one F atom on free-standing monolayer h-BN with a 21.8° tilt grain boundary of pentagons and heptagons containing N–N bonds, after relaxation the defect differs on its two sides, one called upper by transition-state theory on rev-vdW-DF2 on r2SCAN+rVV10 geometries (remark: not checked against measurements; bonds of the sheet break open; the atom probably desorbs more easily than it passes; rough, by a factor of ten or more; no tunnelling) → log10 of the penetration rate constant in s⁻¹ from the landing site when arriving from above, 25 °C -56.7, log10 of the penetration rate constant in s⁻¹ from the landing site when arriving from above, 400 °C -18.1
one Br atom on free-standing monolayer h-BN with a four-atom hole (one B and its three neighbours) by transition-state theory on r2SCAN+rVV10 (remark: not checked against measurements; bonds of the sheet break open; rough, by a factor of ten or more; no tunnelling) → log10 of the rate constant in s⁻¹ for crossing the barrier through the sheet from the landing site at 25 °C -14.5, log10 of the attempt frequency in s⁻¹ for penetrating the sheet from the landing site, 25 °C 11.5, log10 of the rate constant in s⁻¹ for crossing the barrier through the sheet from the landing site at 400 °C 0.1, log10 of the attempt frequency in s⁻¹ for penetrating the sheet from the landing site, 400 °C 11.6
one Si atom on free-standing monolayer h-BN with a 21.8° tilt grain boundary of pentagons and heptagons containing B–B bonds, after relaxation the defect differs on its two sides, one called upper by transition-state theory on RPBE-D3(0) on r2SCAN+rVV10 geometries (remark: not checked against measurements; bonds of the sheet break open; the atom probably desorbs more easily than it passes; rough, by a factor of ten or more; no tunnelling) → log10 of the penetration rate constant in s⁻¹ from the landing site when arriving from above, 25 °C -23.1, log10 of the penetration rate constant in s⁻¹ from the landing site when arriving from above, 400 °C -3.4
one O atom on free-standing monolayer h-BN with a 21.8° tilt boundary of pentagons and heptagons, with B-B bonds, the relaxed defect's two sides differ, and one is called the upper by transition-state theory on rev-vdW-DF2 on r2SCAN+rVV10 geometries (remark: not checked against measurements; bonds of the sheet break open; only between two bound sites, not for getting free; leaving the opening costs more; rough, by a factor of ten or more; no tunnelling) → log10 of the penetration rate constant in s⁻¹ from the landing site when arriving from above, 25 °C -24.3, log10 of the penetration rate constant in s⁻¹ from the landing site when arriving from above, 400 °C -3.5